When Pd$_2$NiIn (P4/mmm) is calculated with MACE-MPA-0 (machine-learned potential), the minimum optical phonon frequency ω$_{min}$ at the Γ point (imaginary modes negative) is 101.7 cm^-1.
We ran AM05 on Ca3CdNb2O9 (P-3m1) (remark: doubtful) and found that its reciprocal of the direction-averaged inverse hole effective mass is 1.587 mₑ.